formula	symmetry	case	method	result
hexagonal Fe4AuGeC2	P-6m2	-	PBEsol	elastic constant C13 167.9 GPa; elastic constant C33 291.6 GPa; elastic constant C44 52.89 GPa; largest spin moment on one atom 1.514 μB; Poisson's ratio (Hill average) 0.370; longitudinal speed of sound in a polycrystal 5.440 km/s
rhombohedral BeCd6Se7	R3	-	r2SCAN	elastic constant C13 37.69 GPa; elastic constant C33 91.38 GPa; elastic constant C44 16.03 GPa; Poisson's ratio (Hill average) 0.349; longitudinal speed of sound in a polycrystal 3.812 km/s; transverse speed of sound in a polycrystal 1.836 km/s
Ba2BiI	R-3m	-	r2SCAN	elastic constant C13 14.16 GPa; elastic constant C33 26.57 GPa; elastic constant C44 14.14 GPa; Poisson's ratio (Hill average) 0.255; longitudinal speed of sound in a polycrystal 2.621 km/s; transverse speed of sound in a polycrystal 1.502 km/s
tetragonal K2MgCl2I2	I4/mmm	-	LDA	elastic constant C13 11.31 GPa; elastic constant C33 40.75 GPa; elastic constant C44 6.78 GPa; median energy of the optical transitions 7.684 eV; Poisson's ratio (Hill average) 0.290; longitudinal speed of sound in a polycrystal 3.413 km/s
hexagonal Cr3AlN2	P63/mmc	-	PBEsol	elastic constant C13 153.4 GPa; elastic constant C33 396.7 GPa; elastic constant C44 118.3 GPa; largest spin moment on one atom 1.918 μB; Poisson's ratio (Hill average) 0.299; longitudinal speed of sound in a polycrystal 7.788 km/s
tetragonal CdAt2	I-42d	-	r2SCAN	elastic constant C13 7.72 GPa; elastic constant C33 13.23 GPa; elastic constant C44 7.69 GPa; Poisson's ratio (Hill average) 0.267; longitudinal speed of sound in a polycrystal 1.484 km/s; transverse speed of sound in a polycrystal 0.837 km/s
hexagonal PtAl	P63/mmc	-	r2SCAN	elastic constant C13 105.9 GPa; elastic constant C33 391.7 GPa; elastic constant C44 83.86 GPa; Poisson's ratio (Hill average) 0.383
tetragonal Sr2IrH5	I4mm	-	PBEsol	elastic constant C13 24.74 GPa; elastic constant C33 93.85 GPa; elastic constant C44 26.65 GPa; Poisson's ratio (Hill average) 0.239; longitudinal speed of sound in a polycrystal 3.864 km/s; transverse speed of sound in a polycrystal 2.263 km/s
rhombohedral KSnS2	R-3m	-	LDA	elastic constant C13 33.86 GPa; elastic constant C33 78.10 GPa; elastic constant C44 29.83 GPa; Poisson's ratio (Hill average) 0.315; longitudinal speed of sound in a polycrystal 4.268 km/s; transverse speed of sound in a polycrystal 2.220 km/s
tetragonal Ta4Fe2NiPtSn4	I-4	-	PBEsol	elastic constant C13 117.3 GPa; elastic constant C33 303.2 GPa; elastic constant C44 78.76 GPa; Poisson's ratio (Hill average) 0.300; longitudinal speed of sound in a polycrystal 4.886 km/s; transverse speed of sound in a polycrystal 2.614 km/s
tetragonal yttrium niobate (YNbO4)	I41/amd	-	r2SCAN	elastic constant C13 86.16 GPa; elastic constant C33 271.7 GPa; elastic constant C44 33.42 GPa; Poisson's ratio (Hill average) 0.352; longitudinal speed of sound in a polycrystal 6.497 km/s; transverse speed of sound in a polycrystal 3.101 km/s
rhombohedral tin(IV) selenide (SnSe2)	R-3m	-	LDA	elastic constant C13 20.07 GPa; elastic constant C33 23.98 GPa; elastic constant C44 8.25 GPa; Poisson's ratio (Hill average) 0.285
trigonal VTi2Si2C5	P3m1	on the lattice of NbTi2Si2C5	PBEsol	elastic constant C13 93.70 GPa; elastic constant C33 264.0 GPa; elastic constant C44 40.51 GPa; largest spin moment on one atom 0.272 μB; Poisson's ratio (Hill average) 0.314; longitudinal speed of sound in a polycrystal 8.276 km/s
tetragonal InAl4Sb2As3	I-4m2	-	r2SCAN	elastic constant C13 46.44 GPa; elastic constant C33 95.79 GPa; elastic constant C44 46.02 GPa; Poisson's ratio (Hill average) 0.260; Vickers hardness (empirical estimate) 5.438 GPa; longitudinal speed of sound in a polycrystal 5.062 km/s
rhombohedral CsRhS2	R3m	-	optB88-vdW	elastic constant C13 39.50 GPa; elastic constant C33 112.5 GPa; elastic constant C44 31.91 GPa; Poisson's ratio (Hill average) 0.275; longitudinal speed of sound in a polycrystal 4.629 km/s; transverse speed of sound in a polycrystal 2.579 km/s
tetragonal WCo8	I4/mmm	-	PBEsol	elastic constant C13 210.4 GPa; elastic constant C33 359.7 GPa; elastic constant C44 180.8 GPa; largest spin moment on one atom 1.287 μB; Poisson's ratio (Hill average) 0.290; longitudinal speed of sound in a polycrystal 6.153 km/s